Simulation summary

With optB88-vdW//rev-vdW-DF2, we obtain for atomic N adlayer on Si-terminated Mo5Si3(110) (1.01 nm² cell) (remark: not checked against measurements) a mean formation energy per adsorbate (1.0 per nm², against N2(g)) of -0.98 eV. Calculations on the gas-phase dissociative electron attachment e⁻ + Te(SiMe3)2 → Te(SiMe3)⁻ + SiMe3 with PBE0-D3(BJ)//ωB97X-D3(BJ) (remark: not checked against measurements) yield a thermochemical threshold energy at 0 K of 0.81 eV.